DFT results

| formula | symmetry | theory | remark | result |
|---|---|---|---|---|
| Au3 Cu2 Zn3 | P-62m, hexagonal | r2SCAN | - | unscreened intraband plasma energy 7.00 eV; minimum unscreened plasma energy over polarizations 6.46 eV; lowest plasmon energy 11.19 eV; negative of the ratio of the real to the imaginary part of the permittivity at 633 nm 0.97; percentage of solar radiation absorbed by an opaque slab 25 %; daylight transmission at 10 nm thickness 33 % |
| SrTiO3 | R-3 | r2SCAN | - | average atomic basin volume of strontium from Bader analysis 16.3 Å^3; average atomic basin volume of titanium from Bader analysis 7.2 Å^3; average atomic basin volume of oxygen from Bader analysis 14.2 Å^3 |
| Ni1 Ti3 | Pm-3n, cubic | r2SCAN | metallic, and in good metals electrons carry most of the heat | bulk/shear modulus ratio 3.53; speed of sound (longitudinal) 5.84 km s⁻¹; transverse acoustic velocity 2.65 km s⁻¹; vm 2.99 km s⁻¹; T_Debye 361 K; minimal lattice thermal conductivity (k_min) 1.0 W/m-K |
| PbSn3Cl8 | Pm-3m | HSE06 | - | theoretical E_gap 3.5 eV |
| Rb2B12H12 | Fm-3 | r²SCAN shifted to the HSE06 gap | - | refractive index n (λ → ∞) 1.68; ε_inf 2.81; real part of the complex refractive index at 589 nm 1.70; Vd 42; direct absorption onset at α = 1 μm⁻¹ 7.23 eV; theoretical optical absorption onset relative to Eg 0.56 eV |
| O6 Pu1 Rb1 Se1 | P1, triclinic | r2SCAN | - | hole effective mass mh* at 6° from [001] 3.2 m_e; valence-band hole effective mass at an angle of 6° to the reciprocal axis a* 4.9 m_e |
| Al1 Sn1 V4 | P4/mmm, tetragonal | r2SCAN | - | mean Bader effective charge QB of V 0.19 e; mean Bader effective charge QB of Al -0.03 e; mean Bader effective charge QB of Sn -0.74 e |
| Fr2NaInSb2 | Ibam | r²SCAN+rVV10 | - | minimum In–Sb interatomic distance 2.92 Å; minimum Na–Sb interatomic distance 3.21 Å; minimum Fr–Sb interatomic distance 3.87 Å |